DFT results

tetragonal LiMgAlH6 (P42nm, no. 102) was studied in r2SCAN, where its formation energy equals -0.2 eV per atom. Measurements on LiMgAlH6 (P321) find a formation enthalpy of -186.4 kJ/mol. Rh2Ge (Pnma) was studied in r2SCAN, where its formation energy equals -0.5 eV per atom.